Calculated properties

[r²SCAN] Dy5Tl3 in P63/mcm, (11-22) surface: surface energy = 1.0 J/m²
[r²SCAN+rVV10] Cd2ZnTe2Se in Cmc21, oxygen interstitial (O_i): binding energy of one added O atom = 0.66 eV, volume that one added O atom takes up = 8.5 Å³, change of the cell's net moment with one O atom added = 0.00 μB
[the study of doping limits (r²SCAN, against HSE06's band edges)] double perovskite barium zinc tungstate: n-type doping limit below the conduction-band bottom = 0.58 eV, p-type doping limit above the valence-band top = 1.38 eV
[r²SCAN] CdSc2S4 thiospinel(310) slab: surface energy = 0.8 J/m²
[r²SCAN0] Hf7ZrO16 in Fm-3m: volume = 11 Å³ per atom
[HSE06] germanium disulfide (GeS2) in I-42d: formation energy = -0.4 eV per atom; vs measured: GeS2 (phase not stated): formation enthalpy -125.4 kJ/mol (298 K)
[r²SCAN] Ta6Nb3Te2S3 in P21/m: formation energy = -0.6 eV per atom
[r²SCAN] Pb16Zn4Ti3SnNb8O48 in Cm: formation energy = -2.2 eV per atom
[r²SCAN] YPdCd2(001) slab in Cmcm: work function = 3.8 eV
[r²SCAN+rVV10] CdIn4Sb4Se in R3m: volume = 34 Å³ per atom
[r²SCAN] LaCuOS in P4/nmm, (103) surface: surface energy = 0.8 J/m²
[r²SCAN with spin-orbit coupling, ΔSCF scaled to measurement] ordered MgTe0.25Se0.75 in Pmn21, ion: Sb3+, site: Mg3: energy of Sb³⁺'s A band in absorption = 1.97 eV, energy of Sb³⁺'s emission = 1.06 eV